bixbyite Y₂O₃, point defect Ni_Y, charge -2, spin 1/2, on the Y site with 6 O at a mean 2.28 Å, about C1 symmetry, nucleus: Y with 6 O at 2.22 to 2.33 Å, 3.24 Å from the atom with the most spin / PBEsol on HSE06 geometries (remark: hardly checked against measurements for such a metal; the isotropic part lacks core polarization) / isotropic hyperfine constant a of yttrium-89: 2.87 MHz / Y-89 axial HFCC b (A∥ = a_iso + 2b): 0.09 MHz